First-principles data

Cr1 Mg1 N2 (P6₃/mmc, #194) was studied in r²SCAN and HSE06, where its high-frequency dielectric constant equals 16.6, its ionic dielectric constant equals 3.46, its n equals 4.07, its birefringence Δn equals 1.980, its below-gap reflectance equals 0.367 and its α_el equals 6.94 Å³ per formula unit. Within DFT-HSE06, N9 O1 Si5 Y3 (Pbcm, #57) is found to have a high-frequency dielectric constant of 4.49, a n of 2.12, a birefringence Δn of 0.026, a below-gap reflectance of 0.129 and an α_el of 27.5 Å³ per formula unit. Within DFT-r2SCAN, Cu3 S3 Y1 (P3̄1m, #162) is found to have a high-frequency dielectric constant of 8.84, an ionic dielectric constant of 6.29, a n of 2.97, a birefringence Δn of 0.171, a below-gap reflectance of 0.247 and an α_el of 21.1 Å³ per formula unit. Within r²SCAN and r²SCAN+rVV10, Au2 Ba1 F12 (P4̄m2, #115) is found to have a high-frequency dielectric constant of 2.47, a n of 1.57, a birefringence Δn of 0.002, a below-gap reflectance of 0.050, an α_el of 19.8 Å³ per formula unit and an ω_LO,max of 672 cm⁻¹. Cr1 Li1 O4 Rb1 (P6₃, #173) was studied in DFT-r2SCAN, where its high-frequency dielectric constant equals 2.69, its ionic dielectric constant equals 3.04, its n equals 1.64, its birefringence Δn equals 0.007, its below-gap reflectance equals 0.059 and its α_el equals 9.86 Å³ per formula unit. Ir1 La2 O6 Sr1 (P2₁/c, #14) was studied in PBEsol+U, where its high-frequency dielectric constant equals 5.80, its ionic dielectric constant equals 17.3, its n equals 2.41, its birefringence Δn equals 0.205, its below-gap reflectance equals 0.171 and its α_el equals 21.1 Å³ per formula unit. clinopyroxene CaFeGe₂O₆ was studied in DFT-HSE06, where its high-frequency dielectric constant equals 3.37, its n equals 1.84, its birefringence Δn equals 0.047, its below-gap reflectance equals 0.087 and its α_el equals 12.8 Å³ per formula unit. Ag2 Al1 B1 Se4 (I4̄, #82) was studied in DFT-r2SCAN, where its high-frequency dielectric constant equals 7.03, its ionic dielectric constant equals 2.42, its n equals 2.65, its birefringence Δn equals 0.090, its below-gap reflectance equals 0.204 and its α_el equals 27.9 Å³ per formula unit. Within DFT-r2SCAN, Bi3 In1 O7 (C222₁, #20) (remark: has imaginary modes) is found to have a high-frequency dielectric constant of 25.9, a n of 5.09, a birefringence Δn of 4.239, a below-gap reflectance of 0.451, an α_el of 33.9 Å³ per formula unit and an ω_LO,max of 632 cm⁻¹. Within r²SCAN and HSE06, double perovskite Ba₂YOsO₆ is found to have a high-frequency dielectric constant of 4.74, an ionic dielectric constant of 17.4, a n of 2.18, a birefringence Δn of 0.000, a below-gap reflectance of 0.137 and an α_el of 19.4 Å³ per formula unit. Within r²SCAN and r²SCAN+rVV10, Bi4TeS5 (C2/m) is found to have a high-frequency dielectric constant of 17.4, a n of 4.17, a birefringence Δn of 1.054, a below-gap reflectance of 0.376, an α_el of 59.7 Å³ per formula unit and an ω_LO,max of 283 cm⁻¹. alpha-LiSiON was studied in DFT-HSE06, where its high-frequency dielectric constant equals 3.13, its n equals 1.77, its birefringence Δn equals 0.115, its below-gap reflectance equals 0.077 and its α_el equals 3.88 Å³ per formula unit. Ag1 F6 Ni1 Rh1 (P4₂nm, #102) was studied in r²SCAN+U and HSE06 (remark: has imaginary modes), where its high-frequency dielectric constant equals 2.98, its n equals 1.73, its birefringence Δn equals 0.007, its below-gap reflectance equals 0.071, its α_el equals 11.2 Å³ per formula unit and its ω_LO,max equals 554 cm⁻¹. Ba3 Bi2 O6 (P1̄, #2) was studied in DFT-r2SCAN, where its high-frequency dielectric constant equals 4.01, its ionic dielectric constant equals 14.7, its n equals 2.00, its birefringence Δn equals 0.069, its below-gap reflectance equals 0.112 and its α_el equals 27.6 Å³ per formula unit. B2 La1 O6 Sc1 (R3̄, #148) was studied in DFT-HSE06, where its high-frequency dielectric constant equals 3.26, its n equals 1.81, its birefringence Δn equals 0.087, its below-gap reflectance equals 0.083 and its α_el equals 12.1 Å³ per formula unit. Ca1 Co1 N1 (P4/mmm, #123) was studied in r²SCAN+U and PBEsol+U, where its high-frequency dielectric constant equals 13.1, its ionic dielectric constant equals 7.31, its n equals 3.62, its birefringence Δn equals 0.215, its below-gap reflectance equals 0.321 and its α_el equals 8.85 Å³ per formula unit. Within PBEsol+U, Ag3 F7 Ir1 (Cm, #8) is found to have a high-frequency dielectric constant of 5.28, an ionic dielectric constant of 4.66, a n of 2.30, a birefringence Δn of 0.314, a below-gap reflectance of 0.155 and an α_el of 22.3 Å³ per formula unit. Within DFT-HSE06, Ag1 F6 Ni1 Ru1 (P3̄1c, #163) is found to have a high-frequency dielectric constant of 2.57, a n of 1.60, a birefringence Δn of 0.081, a below-gap reflectance of 0.054 and an α_el of 10.4 Å³ per formula unit. Cd1 Cs1 Lu1 Te3 (Cmcm, #63) was studied in r²SCAN and r²SCAN+rVV10, where its high-frequency dielectric constant equals 6.11, its ionic dielectric constant equals 5.65, its n equals 2.47, its birefringence Δn equals 0.425, its below-gap reflectance equals 0.180 and its α_el equals 32.6 Å³ per formula unit. Within r²SCAN+U and HSE06, Ca4 Mn2 O7 (Cmce, #64) is found to have a high-frequency dielectric constant of 4.06, an ionic dielectric constant of 11.9, a n of 2.02, a birefringence Δn of 0.058, a below-gap reflectance of 0.113 and an α_el of 19.5 Å³ per formula unit. Within DFT-HSE06, double perovskite calcium magnesium tungstate is found to have a high-frequency dielectric constant of 3.87, a n of 1.97, a birefringence Δn of 0.024, a below-gap reflectance of 0.106 and an α_el of 13.5 Å³ per formula unit. Ba2 F6 Mg1 (I4/mmm, #139) was studied in DFT-r2SCAN, where its high-frequency dielectric constant equals 2.40, its ionic dielectric constant equals 10.1, its n equals 1.55, its birefringence Δn equals 0.010, its below-gap reflectance equals 0.046 and its α_el equals 10.1 Å³ per formula unit. La1 Mg3 Sb3 (R3̄, #148) was studied in r²SCAN and r²SCAN+rVV10, where its high-frequency dielectric constant equals 10.5, its ionic dielectric constant equals 7.31, its n equals 3.25, its birefringence Δn equals 0.184, its below-gap reflectance equals 0.280 and its α_el equals 39.2 Å³ per formula unit. NaNb3O8 (Ibam) was studied in DFT-r2SCAN, where its high-frequency dielectric constant equals 5.69, its ionic dielectric constant equals 38.4, its n equals 2.39, its birefringence Δn equals 0.038, its below-gap reflectance equals 0.167 and its α_el equals 19.5 Å³ per formula unit.